DFT results

At the DFT (PBEsol) level, rock-salt titanium monocarbide (remark: doubtful) shows an average Fermi velocity of 5.604 10⁵ m/s. At the SevenNet-l3i5 (machine-learned potential) level, the gallium aluminum fluoride GaAl2F9 (P4/mmm) (-1.5% uniaxial strain along [110]) shows a mean atomic volume of 12.6 Å³ per atom. At the DFT (PBEsol) level, GeC2O6 (C222) shows an electron band mass of 0.77 m_e. At the Stillinger-Weber (force field) level, CdHgZnTe3 (P3m1) shows an elastic modulus C44 of 14.52 GPa, an isotropic Poisson ratio (VRH) of 0.330, a longitudinal sound speed in the polycrystalline material of 3.261 km s⁻¹, a S-wave velocity of the polycrystalline material of 1.645 km s⁻¹ and a Debye characteristic temperature from elastic data of 173.2 K. At the SCAN level, chalcopyrite MgSiP2 (I-42d) shows a m_h* (harmonic average over directions) of 0.367 m_e. At the DFT (PBEsol) level, a nanosheet of antimony(III) sulfide (Sb2S3) shows a unit-cell edge length a of 3.801 angstrom, a lattice constant b of 10.71 angstrom, an average distance from each atom to its closest neighbor of 2.504 angstrom, a vertical height h between the lowest and highest atoms of 4.974 angstrom, a minimum first-shell distance around Sb of 2.430 angstrom and a longest center-to-vertex distance in the Sb coordination polyhedron of 2.891 angstrom. According to MACE-MPA-0 (machine-learned potential), Co3NiFe4 (Im-3m) has a lowest q = 0 optical phonon frequency ν_opt (minus sign if imaginary) of 116.4 cm^-1. At the PBE+D3(BJ) level, the tungsten molybdenum sulfide W3MoS8 (P-6m2) (+1.2% biaxial strain in the (0001) plane) shows a m_h* (harmonic average over directions) of 0.629 m_e, an energy relative to the unstrained structure of 4.326 meV atom⁻¹ and an average of the two in-plane principal stresses (tension taken as positive) of 3.427 GPa.